Computed values

- 1T-SiTe2 [P-3m1], Nb substituting for Si, 1 in 18: DFT (r2SCAN) (remark: doubtful: it includes the strain energy of another functional's geometry) energy of substitution -1.10 eV
- Ta7Mo [P2/m], Nb substituting for Ta (site 2 of 4), 1 in 28: DFT (r2SCAN) energy of substitution 0.03 eV
- Cu2PSe4 [I-42m], S substituting for Se, 1 in 20: DFT (r2SCAN) energy of substitution -0.28 eV
- tetragonal CdSrCs2As2 [P-4m2], Ra substituting for Cs, 1-in-8 replacement: r²SCAN+D3(BJ) energy of substitution 0.03 eV
- monoclinic GeSi7 [C2/m], P substituting for Ge, 1-in-6 replacement: PET-MAD-S 1.6 (machine-learned potential) energy of substitution 0.13 eV
- SrPt2CuSi2 [P-3m1], Ge substituting for Si, 1 in 8: DFT (r2SCAN) energy of substitution 0.34 eV
- monoclinic Ta7Se12 [C2/m], Br substituting for Se (site 2 of 4), 1-in-24 replacement: r²SCAN+D3(BJ) energy of substitution 0.70 eV
- cinnabar-type HgSe [P3221], Mo substituting for Hg, 1 in 12: DFT (LDA) (remark: doubtful: it includes the strain energy of another functional's geometry) energy of substitution 1.55 eV